compound, case, functional, remark, "infrared intensity (per cell, field normal to the surface) [km/mol]"
Q³ α-cristobalite SiO2(101) surface (4.9 SiOH nm⁻²), "band of the symmetric Si-N stretch of N bonded to two C and Si (one mode per cell) at the reacting site after the step O-H* + SiMe2(NMe2)2 → O-SiMe(NMe2)2* + CH4, 1.6 nm² cell", rev-vdW-DF2, "not checked against measurements; the product may have lower forms; less sure, as it couples to atoms that were held", 0.0
Si(110) covered with hydrogen except at the reacting site, "band of the Si-H stretch of SiH bonded to three Si (3 modes per cell) at the reacting site before the step SiH2Cl* → SiH* + HCl(g) (at two bonded surface atoms (Si-SiH2Cl and Si-H)), 1.3 nm² cell", DFT-PBEsol, not checked against measurements, 19